Computed values

crystal	space group	case	method	result
Sn6SiO8	F-43m, No. 216	-	DFT (r2SCAN)	mass density 5.19 g cm⁻³; energy relative to competing phases 54 meV atom⁻¹; atomization energy per atom 4.80 eV per atom
BeMnSiTe4	I-4, No. 82	-	r²SCAN+rVV10	mass density 4.93 g cm⁻³; energy relative to competing phases 50 meV atom⁻¹; atomization energy per atom 3.46 eV per atom
Ti2CoNi	P4/mmm, No. 123	-	DFT (r2SCAN)	formation energy -0.4 eV per atom
ScSn2NbO6	Pc, No. 7	share: 17	PBE0 with 17% exact exchange	PBE0 gap (17% EXX) 3.40 eV
Y3Th2P4	R-3m, No. 166	-	r²SCAN+rVV10	V/N 25 Å3/atom
LiBe(SO4)F	C2, No. 5	-	hybrid DFT (HSE06)	formation energy -2.2 eV per atom
K4AuTlSn3	Cc, No. 9	-	DFT (r2SCAN)	mass density 4.64 g cm⁻³; atomization energy per atom 2.45 eV per atom
CoFe3Se4	P-42m, No. 111	-	hybrid DFT (HSE06)	computed smallest direct gap 1.74 eV
NaMn3O4	Pm-3m, No. 221	-	DFT (r2SCAN)	maximum magnetic moment on an individual atom 4.01 Bohr magnetons; spontaneous magnetization 0.66 T; Fermi-level spin polarization magnitude 34 %; energy of the lowest non-ferromagnetic order relative to the ferromagnetic state -49 meV per magnetic atom
LiPdSi	P4/nmm	-	DFT (r2SCAN)	magnetization M 0.0 μB per atom
Tl2CuTaSe4	Fddd, No. 70	-	r²SCAN+rVV10	formation energy -0.6 eV per atom
Ag2ScInS4	P3m1, No. 156	-	hybrid DFT (HSE06)	computed smallest direct gap 2.33 eV
NaCdF3	Im-3, No. 204	-	DFT (r2SCAN)	formation energy -2.6 eV per atom
Mo2BP	Amm2, No. 38	-	DFT (r2SCAN)	elastic shear modulus 158 GPa; Young modulus 395 GPa
CrSiB	Cmcm, No. 63	-	DFT (PBE)	magnetization M 0.0 μB per atom
Cs2AgFeF6	R-3m, No. 166	-	r²SCAN+U	V/N 18 Å3/atom